{"compound": "Ba2OHI", "system": "(100) surface slab, thickness ≈ 12 Å, indices referred to the ordered cell, Pb substituted for the outermost Ba", "method": "HSE06", "ionization potential [eV]": 5.11}
{"compound": "La2FeAlO6", "space_group": "I4/m", "system": "(100) surface, 8.1 Å film", "method": "r2SCAN", "remark": "not the ground state", "ionization potential [eV]": 5.31}
{"compound": "Cs2In2As2S", "system": "(110) surface slab, thickness ≈ 12 Å, indices referred to the ordered cell, Rb substituted for the outermost Cs", "method": "HSE06", "ionization potential [eV]": 3.93}
{"compound": "LiBeAs(11-20) surface", "space_group": "P63mc, hexagonal", "system": "9.6 Å thin film", "method": "rev-vdW-DF2", "ionization potential [eV]": 4.21}
{"compound": "LuSeO3F(100) surface", "space_group": "P21/m, monoclinic", "system": "8.5 Å thin film", "method": "r2SCAN", "ionization potential [eV]": 7.66}
{"compound": "HfZrS2Te2", "space_group": "Cm, monoclinic", "system": "nanosheet, thickness 1 layer", "method": "HSE06+D3(BJ)", "ionization potential [eV]": 5.29}
{"compound": "SrAl2Te4", "system": "(100) surface slab, thickness t ≈ 12 Å (ordered-cell indices)", "method": "WC", "ionization potential [eV]": 5.37}
{"compound": "zinc metasilicate(010) surface", "space_group": "Pnc2, orthorhombic", "system": "3.6 Å thin film", "method": "r2SCAN+D3(BJ)-ATM", "ionization potential [eV]": 6.37}
{"compound": "Sc2S2Se(100) surface", "space_group": "Immm, orthorhombic", "system": "3.7 Å thin film", "method": "rev-vdW-DF2", "ionization potential [eV]": 5.82}
{"compound": "dimagnesium silicate(010) surface", "space_group": "Fddd, orthorhombic", "system": "7.0 Å thin film", "method": "HSE06", "ionization potential [eV]": 8.28}
{"compound": "CsICl6", "space_group": "R-3m", "system": "(11-20) surface, 5.0 Å film", "method": "mBEEF", "ionization potential [eV]": 7.78}
{"compound": "Rb4SSe", "space_group": "R-3m", "system": "(11-20) surface, 8.3 Å film", "method": "TASK", "ionization potential [eV]": 3.16}
{"compound": "AlB5N6", "space_group": "C2", "system": "(100) surface, 4.0 Å film", "method": "r2SCAN", "ionization potential [eV]": 6.69}
{"compound": "CuHgSI", "space_group": "Pna21", "system": "(010) surface, 8.3 Å film", "method": "PBEsol", "ionization potential [eV]": 5.22}
{"compound": "AgHg2InS4(010) surface", "space_group": "Cm, monoclinic", "system": "6.2 Å thin film", "method": "MS-PBEl", "ionization potential [eV]": 5.46}
{"compound": "Ni2SeS3", "system": "nanosheet", "method": "optB86b-vdW", "ionization potential [eV]": 5.51}